r2SCAN run on ZrO2 in the tetragonal P42/nmc structure with Gd replacing 12.5% of the cations, charge-balanced by vacancies on 3.12% of the O sites, 0% biaxial strain relative to the polar phase's (001) plane, lowest-energy orientation for this phase, one Zr28Gd4O62 SQS cell (remark: not checked against measurements; the tetragonal cell is distorted, and is tetragonal only on average) finished: smallest of the three pseudocubic lattice parameters = 5.122 Å, length of the middle pseudocubic axis = 5.153 Å, longest pseudocubic lattice parameter = 5.309 Å
r2SCAN run on InGaZnO4 (amorphous), Zn atom (bonded to 4 O; 2.73 Å from the defect) at interstitial H (charge -1; as H on metal; nearest metals Zn at 1.7 Å, Ga at 1.7 Å, Zn at 2.7 Å, Ga at 3.2 Å and Ga at 3.2 Å) (remark: not checked against measurements; a learned potential made the glass; usually not the lowest form at this charge; without the cell's charged background, about 0.2 eV higher per unit of positive charge; with the core hole its sign may differ) finished: initial-state Zn 1s binding energy relative to the average for zinc in the defect-free film = 0.07 eV, initial-state Zn 1s core-level binding energy shift relative to the same atom in the defect-free structure = -0.30 eV
r2SCAN run on In2O3 (amorphous), O atom (bonded to 3 In; 3.34 Å from the defect) at an O vacancy (charge +2; the missing O was bonded to 3 In; nearest metals In at 2.2 Å, In at 2.6 Å, In at 2.7 Å, In at 3.4 Å and In at 3.7 Å) (remark: not checked against measurements; a learned potential made the glass; includes a lasting rearrangement of the glass; without the cell's charged background, about 0.2 eV higher per unit of positive charge; with the core hole its sign may differ) finished: initial-state O 1s binding energy relative to the average for oxygen in the defect-free film = 0.25 eV, initial-state O 1s core-level binding energy shift relative to the same atom in the defect-free structure = 0.34 eV
r2SCAN+rVV10//rev-vdW-DF2 run on an adlayer of MeCp on Rh(211), 1.07 nm² cell (remark: not checked against measurements; the slab's lower magnetic state isn't used) finished: adlayer formation energy per adsorbate at 0.9/nm², with gaseous CH4 and H2 as reference states = 4.39 eV, adlayer formation energy per adsorbate at 1.9/nm², with gaseous CH4 and H2 as reference states = 4.46 eV, adlayer formation energy per adsorbate at 2.8/nm², with gaseous CH4 and H2 as reference states = 4.73 eV